Simulation summary

formula & space group & system & functional & ionization potential [eV] \\
\hline
orthorhombic AgInS₂ & - & (100) surface plane, AgInS₂ termination above AgInS₂ and AgInS₂, from the bulk band edges & HSE06 hybrid DFT & 6.62 \\
ZnAl2S4 & Fd-3m & (100) surface, ending in half a plane of Zn over 2 S, from the bulk band edges & r2SCAN meta-GGA & 6.57 \\
orthorhombic Ba₄InNbO₈ & Cmmm, No. 65 & (100) surface plane, 2 O termination above Ba₄InNbO₄, from the bulk band edges & HSE06 hybrid DFT & 5.97 \\
BaNbVO6 & P3 & (10-10) surface, ending in half a plane of BaO2 over Nb, from the bulk band edges & r2SCAN meta-GGA & 6.72 \\